Gd3InO6 (Ia-3, no. 206)
functional: r2SCAN
density: 7.50 g/cm3
energy above the convex hull of competing phases: 43 meV atom⁻¹
cohesive energy (E_coh): 6.35 eV atom⁻¹

hafnium germanate (HfGeO4) (I41/a, no. 88)
functional: r2SCAN+rVV10
magnetic moment per atom: 0.0 Bohr magnetons per atom

Sc3Te2 (Pnma, no. 62)
functional: r2SCAN
formation energy: -1.1 eV atom⁻¹

LaCu4Ga (Cmmm, no. 65)
functional: r2SCAN
first-step mass gain due to S uptake: 2.1 %

K2PdF5 (P4/mmm, no. 123), double counting: following, kelvin: 600
functional: PBEsol+DMFT at 600 K, paramagnetic
DMFT spectral gap in the paramagnetic state: 0.5 eV
largest long-lived local moment along one axis in paramagnetic DMFT: 0.85 μ_B
highest DMFT-calculated instantaneous local moment along the quantization axis: 1.16 μ_B

ScFe2Si2 (Pbcm, no. 57)
functional: PBEsol+DMFT at 600 K with a fixed double counting, paramagnetic
DMFT spectral gap in the paramagnetic state: 0.0 eV
DMFT mass renormalization: 2.57
γ_DMFT per f.u.: 42.3 mJ/(mol K²)
highest DMFT-calculated instantaneous local moment along the quantization axis: 1.94 μ_B
largest long-lived local moment along one axis in paramagnetic DMFT: 1.02 μ_B

LaMoO4 (C2/c), (021) surface
functional: r2SCAN
surface energy γ: 0.8 J m⁻²

MnCo2Ga4 (R-3m, no. 166), (0001) surface
functional: r2SCAN
work function: 4.4 eV

Li2BaSiTe4 (I-42m, no. 121), (100) surface
functional: r2SCAN
E_vac − E_VBM: 5.7 eV

La12Co6Ga (Im-3, no. 204)
functional: r2SCAN
formation energy: -0.1 eV atom⁻¹

Hg3S2F2 (I213, no. 199)
functional: r2SCAN+rVV10
density: 8.83 g/cm3
energy above the convex hull of competing phases: -61 meV atom⁻¹
cohesive energy (E_coh): 2.37 eV atom⁻¹
experiment: density = 8.64 g/cm³ (powder, pycnometry)

benitoite-type KCaP3O9
functional: HSE06
calculated energy band gap: 7.0 eV

Ti3CBi (Cmcm, no. 63)
functional: r2SCAN
formation energy: -0.6 eV atom⁻¹

LuIn (P4/mmm, no. 123)
functional: r2SCAN
maximum magnetic moment on an individual atom: 0.19 μ_B
spontaneous magnetization: 0.00 T
spin polarization ratio at the Fermi energy (absolute value): 0.00 %
ferromagnetic stabilization energy relative to the lowest competing magnetic order: -7 meV per magnetic atom

Li3MoO4 (P-1)
functional: r2SCAN
formation energy: -2.3 eV atom⁻¹

FePSe (P21/c, no. 14)
functional: derived from DFT (r2SCAN)
band gap of the r2SCAN starting point for G0W0: 1.20 eV